With r2SCAN+rVV10, we obtain for an N atom (bonded to 2 H and Si, and to Cu of the surface) of intact adsorbed SiMe3(NH2) on bare Cu(111) surface (surface coverage 1.14 nm⁻²) a N-H bond distance of 1.02 angstrom, a N-Si bond distance of 1.79 angstrom, an adsorbate–surface N–Cu bond length of 2.12 angstrom and a vertical distance above the highest heavy atom of the adsorbate-free surface of 2.3 angstrom.